## rhombohedral ZnGeO₃(0001)/trigonal Ge₂As₂Te₅(0001)
r²SCAN+rVV10 results
work of separation: 0.58 J m-2
smallest cross-interface atomic separation: 2.75 angstrom
interface dipole potential step ΔV: 0.81 eV

## Al in place of Si at the interface of NiSi(212) on Si(001), 1.69×10¹⁴ per cm²
HSE06 results
remark: a nearly equal site gives another shift; an idealized interface; the same calculation in r2SCAN failed its lab check
change in n-type Schottky barrier height (doped − undoped): 0.06 eV

## NaCl-type HoS(100)/tetragonal TeO₂(100) interface
r²SCAN+rVV10 with HSE06 band edges results
remark: this method failed a lab check: a barrier's change between two metals on one substrate; 4f levels left out
electron barrier height: 0.84 eV
hole barrier height: 3.29 eV

## Fd-3m ZnGa2O4(110) on Cmc21 BaZnF4(010)
r²SCAN+rVV10 with HSE06 band edges results
valence band lineup (film measured from the substrate): 1.73 eV
conduction band lineup (film measured from the substrate): -1.02 eV

## S_N at the HfN(111)/GaN(0001) interface, 2.85×10¹⁴ per cm²
r2SCAN results
remark: carriers limit the shift; includes band bending; a lone dopant may differ; an idealized interface; this method failed its lab check on Si and Ge
change in n-type Schottky barrier height (doped − undoped): -0.09 eV

## Pd(111) on ZnGa2O4(001) (spinel structure)
r²SCAN+rVV10 results
metal–substrate distance: 1.73 angstrom

## HfRh on N-terminated diamond(110)
r2SCAN results
interface energy per unit area: 3.87 J m-2

## Td-WTe₂/single-layer SnS contact
r²SCAN+rVV10 results
unrelaxed W_sep: 0.331 J m-2
interlayer spacing at the contact: 3.172 angstrom
work function Φ of the contact: 4.535 eV
VL shift on addition of the two-dimensional layer: 0.001 eV